Calculated properties

Q: What does DFT (r2SCAN) give for the Rh-Pt-Cu-Al compound Rh2PtCuAl4 (space group C222)?
A: The resistivity ρ at 300 K is 13.1 μΩ·cm.

Q: What does DFT-PBEsol give for MgScHf (space group P4/nmm)?
A: The resistivity ρ at 300 K is 35.7 μΩ·cm.

Q: What does DFT-PBEsol give for the yttrium magnesium boride YMgB4 (space group P6/mmm) (2/2 SL)?
A: The resistivity ρ at 300 K is 23.4 μΩ·cm.

Q: What does DFT (r2SCAN) give for the Nb-W-Al compound NbWAl (space group I4mm)?
A: The resistivity ρ at 300 K is 33.7 μΩ·cm.

Q: What does DFT (r2SCAN) give for the Ti-Zn-Al compound Ti2ZnAl3 (space group P63/mmc)?
A: The resistivity ρ at 300 K is 37.9 μΩ·cm.

Task: estimate the DFT-PBEsol result for Nb2Si (space group I4/mcm).
Answer: resistivity ρ at 300 K 40.4 μΩ·cm

Q: What does DFT (r2SCAN) give for GeHf2SiSb2 (space group P-4m2) (on the lattice of GeNb2SiSb2)?
A: The resistivity ρ at 300 K is 16.0 μΩ·cm.

Task: estimate the DFT-PBEsol result for As1 Ca1 P1 Pd2 (space group I4mm).
Answer: resistivity ρ at 300 K 21.9 μΩ·cm

Task: estimate the DFT (r2SCAN) result for the Ba-La-Zn compound BaLaZn4 (space group P6/mmm) (remark: doubtful).
Answer: resistivity ρ at 300 K 126.3 μΩ·cm

Q: What does DFT (r2SCAN) give for LaPt3Cu2 (space group P6/mmm) (remark: doubtful)?
A: The resistivity ρ at 300 K is 22.4 μΩ·cm.

Q: What does DFT-PBEsol give for the Ta-Cu-Al compound TaCu2Al (space group P4mm)?
A: The resistivity ρ at 300 K is 13.3 μΩ·cm.

Q: What does DFT (r2SCAN) give for TaRuIrCo (space group Pmmm)?
A: The resistivity ρ at 300 K is 13.0 μΩ·cm.

Q: What does DFT-PBEsol give for the Mo-Cu-Ag compound Mo6CuAg (space group Pm-3)?
A: The resistivity ρ at 300 K is 35.7 μΩ·cm.

Q: What does DFT-PBEsol give for the Y-Sc-Ni-Ga compound YScNi4Ga2 (space group P-6m2)?
A: The resistivity ρ at 300 K is 19.4 μΩ·cm.

Task: estimate the DFT (r2SCAN) result for the Zr-Ti-Ga compound Zr4TiGa (space group P4/mmm).
Answer: resistivity ρ at 300 K 70.0 μΩ·cm

Q: What does DFT-PBEsol give for the barium strontium silver germanide BaSrAgGe (space group R3m) (remark: doubtful)?
A: The resistivity ρ at 300 K is 151.8 μΩ·cm.

Task: estimate the DFT (r2SCAN) result for BaLaCu2Ge2 (space group P-3m1).
Answer: resistivity ρ at 300 K 34.9 μΩ·cm

Task: estimate the DFT (r2SCAN) result for the Au-In compound AuIn (space group P63/mmc).
Answer: resistivity ρ at 300 K 11.6 μΩ·cm

Q: What does DFT-PBEsol give for the Ti-Cu compound Ti3Cu2 (space group I4/mmm) (remark: doubtful)?
A: The resistivity ρ at 300 K is 100.9 μΩ·cm.

Task: estimate the DFT (r2SCAN) result for the zirconium tantalum carbide ZrTa3C4 (space group I4/mmm) (remark: doubtful).
Answer: resistivity ρ at 300 K 21.9 μΩ·cm

Q: What does DFT-PBEsol give for the titanium copper boride Ti2CuB2 (space group Cmmm)?
A: The resistivity ρ at 300 K is 16.6 μΩ·cm.

Q: What does DFT (r2SCAN) give for the Ta-Rh compound Ta3Rh (space group Pm-3n)?
A: The resistivity ρ at 300 K is 21.7 μΩ·cm.

Task: estimate the DFT-PBEsol result for the zirconium tantalum gallium carbide ZrTa2GaC2 (space group P63mc).
Answer: resistivity ρ at 300 K 28.7 μΩ·cm

Task: estimate the DFT (r2SCAN) result for the niobium titanium tungsten silicide NbTiWSi6 (space group P2).
Answer: resistivity ρ at 300 K 34.3 μΩ·cm

Task: estimate the DFT (r2SCAN) result for As1 In3 P2 (space group P-3m1) (uniaxial strain ∥ [0001]: +0.5%).
Answer: resistivity ρ at 300 K 46.4 μΩ·cm

Task: estimate the DFT (r2SCAN) result for Ge1 Si3 Ti1 W1 (space group P4mm).
Answer: resistivity ρ at 300 K 17.4 μΩ·cm

Task: estimate the DFT (r2SCAN) result for the Ca-Ag-Zn compound Ca3Ag2Zn (space group Cmmm).
Answer: resistivity ρ at 300 K 14.5 μΩ·cm

Q: What does DFT (r2SCAN) give for TiPd (space group P4/nmm)?
A: The resistivity ρ at 300 K is 25.2 μΩ·cm.

Q: What does DFT-PBEsol give for the W-Ru-Ag compound W2Ru5Ag (space group Amm2)?
A: The resistivity ρ at 300 K is 31.4 μΩ·cm.

Q: What does DFT-PBEsol give for the Ta-Mo compound Ta3Mo2 (space group I4/mmm)?
A: The resistivity ρ at 300 K is 7.9 μΩ·cm.

Task: estimate the DFT-PBEsol result for the V-Mo compound V3Mo5 (space group Im-3m).
Answer: resistivity ρ at 300 K 4.9 μΩ·cm

Task: estimate the DFT-PBEsol result for the barium ruthenium nickel germanide BaRuNiGe2 (space group I-4m2).
Answer: resistivity ρ at 300 K 28.2 μΩ·cm